First-principles data

Formula & Case & Method & Remark & Energy relative to 0.75 perovskite CaTiO3 + 0.25 perovskite BiScO3 [meV per formula unit] \\
\hline
perovskite-phase CaTiO$_3$ with Bi occupying 2 of the Ca sites and Sc occupying 2 of the Ti sites in 8 formula units & single quasi-random supercell, zero stress & LDA & not checked against measurements; the perovskite cell's tilts and polarity may come from its cation order & 94.8 \\